DFT results

- Sb-doped Ge (Fd-3m, 2.0×10²⁰ cm⁻³, 0.463 at.% substitutional Sb), neutral dopants arranged periodically, fixed undoped r2SCAN cell, without spin-orbit interaction, Ec evaluated at L: LAK on r²SCAN geometries (remark: the same calculation in HSE06 missed its lab check; the sampled k-points may miss some valleys) rise of the absorption edge (undoped host with as many electrons in jellium) 0.168 eV, optical effective mass (undoped host with as many electrons in jellium) 0.151 m_e, unscreened plasma energy (undoped host with as many electrons in jellium) 1.36 eV
- ZnO in the P63mc structure containing 8.8×10²⁰ gallium impurities per cubic centimeter on 2.08% of the zinc lattice positions, neutral dopants arranged periodically, fixed undoped r2SCAN cell, without spin-orbit interaction: DFT-r2SCAN (remark: the same calculation in HSE06 missed its lab check) rise of the absorption edge (undoped host with as many electrons in rigid bands) 1.176 eV, optical effective mass (undoped host with as many electrons in rigid bands) 0.437 m_e, unscreened plasma energy (undoped host with as many electrons in rigid bands) 1.67 eV
- SnO2 (P42/mnm) with Br on 3.12% of the O sites (1.7×10²¹ cm⁻³), periodic array of neutral dopants, at the undoped r2SCAN lattice, site symmetry m, no spin-orbit coupling: DFT-r2SCAN (remark: the same calculation in HSE06 missed its lab check; another form is close in energy, and other methods may prefer it) rise of the absorption edge (undoped host with as many electrons in rigid bands) 1.818 eV, optical effective mass (undoped host with as many electrons in rigid bands) 0.454 m_e, unscreened plasma energy (undoped host with as many electrons in rigid bands) 2.29 eV
- InP:Mg (F-43m, N_Mg = 6.1×10²⁰ cm⁻³, 3.12% of In sites), periodic dopant array, charge state q = 0, cell fixed to the undoped r2SCAN+rVV10 lattice, no SOC: DFT-r2SCAN (remark: the same calculation in HSE06 missed its lab check) rise of the absorption edge 0.366 eV, optical effective mass of the holes 0.530 m_e, unscreened plasma energy 1.26 eV